Calculated properties

At the r²SCAN with HSE06 band edges level, the Y_Au defect in Y3Au3Sb4 in No. 220 shows an unpaired electron count at charge +2 of 0.00 and an unpaired electron count at charge +1 of 1. According to r²SCAN with HSE06 band edges, As on P's site in Mg3Si6P8 in P4332 (site 8c at 0.35 0.35 0.35, in the growth that favours it most) has a formation energy with the Fermi level at midgap of 0.05 eV. According to HSE06, the (Ca_Hf–Lu_Hf) defect complex in m-HfO2 (remark: the host may rearrange around Ca_Hf–Lu_Hf(-1)) has a metastable trap level Et − Ev (-/2-) of 2.03 eV and a metastable trap depth Ec − Et (-/2-) of 3.66 eV. According to r²SCAN with HSE06 band edges, the Hf_i defect in BaHf2O5 in No. 12 (remark: further charges may be stable) has a zero-phonon line for hole capture in charge state +3 of 4.05 eV, a Franck–Condon relaxation energy on hole trapping by the +3 charge state of 1.31 eV, an average phonon energy for hole capture in charge state +3 of 62 meV, a Huang–Rhys factor S (lower bound, hole capture, q = +3) of 21.3, a classical activation barrier to radiationless hole capture at a centre of charge +3 of 1.43 eV and a peak photon energy emitted if hole capture by the +3 charge state is radiative of 2.74 eV. According to r²SCAN, Co3Ga2Ge(110) surface in No. 65 (terminated by a half-occupied layer of Ge, with Co beneath) has a magnetization integrated within the sphere around each topmost Co atom of 1.54 μB. At the r²SCAN+rVV10 level, BaAuP(0001) surface in No. 194 (terminated by a half-occupied layer of Ba, with AuP beneath) shows a surface energy γ of 1.07 J/m^2. At the RPA+ on r²SCAN's orbitals level, zinc-vacancy-assisted migration of zinc-site gallium in ZnSe (-1 charge state) (remark: this method missed its lab check) shows a barrier to long-range migration in 3D of 1.68 eV. At the r²SCAN+rVV10 with HSE06 band edges level, the V_S defect in wurtz-kesterite Ag2CdSnS4 (site 2a: 0.37 0.15 1.0) (remark: further charges may be stable) shows a zero-phonon line energy E_ZPL for capture of an electron by the defect with charge +2 of 0.86 eV, a lattice relaxation energy for electron capture by the +2 charge state of 0.45 eV, a mean phonon energy Eph for capture of an electron by the +2 charge state of 25 meV, a lower bound on the HR factor for electron capture at charge +2 of 17.7, a classical CC-diagram barrier to nonradiative electron trapping by a defect of charge +2 of 0.10 eV and a peak photon energy emitted if electron capture by the +2 charge state is radiative of 0.42 eV. At the r²SCAN level, AlVO4(010) surface in No. 12 (AlVO4-terminated, with AlVO4 beneath, from the bulk band edges) shows an electron affinity (EA) of 4.86 eV. At the r²SCAN with HSE06 band edges level, the V_S defect in ordered AgGa0.5Al0.5S2 in No. 82 (at the allowed chemical potentials that minimize its formation energy) shows a formation energy with the Fermi level at midgap of 1.87 eV. At the r²SCAN+rVV10 level, a chemically disordered alloy of Cu2ZnSi0.333Ge0.667Te4 in No. 121 shows a ΔH_mix of 0.3 meV/atom, a symmetric Margules parameter W of 0.010 eV per shared site, a density of 5.94 g/cm³ and an excess volume relative to Vegard's law of 0.0 %. According to r²SCAN+rVV10, the (10-1) surface of C6H3Li2N3O7 in P21 (ending in H (out of LiH) over H (out of NH), CO (out of LiCO2N), CH, half a plane of O, LiON (out of LiCO2N), C, O, N (out of NH), CON, Li (out of LiH) and O) has a filled surface-state level above Ev of 0.12 eV, an empty surface state depth below EC of 0.49 eV and a tensile surface stress τ averaged over in-plane directions of -0.1 N/m. At the r²SCAN with HSE06 band edges level, Ce on Lu's site in RbLuO2 in R-3m shows a trap level Et − Ev (+/0) of 3.34 eV and a trap depth Ec − Et (+/0) of 1.68 eV. At the DD-RSH-CAM level, the V_S defect in ordered ZnSe0.8S0.2 in No. 160 (remark: further charges may be stable) shows a trap level Et − Ev (2+/0) of 1.70 eV, a trap depth Ec − Et (2+/0) of 1.38 eV, a trap level Et − Ev (0/2-) of 2.89 eV and a trap depth Ec − Et (0/2-) of 0.19 eV. According to r²SCAN with HSE06 band edges, the La_Ca defect in ordered Sr0.5Ca0.5O in No. 141 (at the allowed chemical potentials that minimize its formation energy) (remark: further charges may be stable) has a formation energy with the Fermi level at midgap of -1.48 eV. According to r²SCAN with HSE06 band edges, the V_Sr defect in SrZr4(AsO4)6 in No. 148 has a zero-phonon line energy E_ZPL for capture of an electron by the defect with charge -1 of 4.67 eV, a lattice relaxation energy for electron capture by the -1 charge state of 1.65 eV, a mean phonon energy Eph for capture of an electron by the -1 charge state of 63 meV, a lower bound on the HR factor for electron capture at charge -1 of 26.1, a classical CC-diagram barrier to nonradiative electron trapping by a defect of charge -1 of 1.39 eV and a peak photon energy emitted if electron capture by the -1 charge state is radiative of 3.03 eV.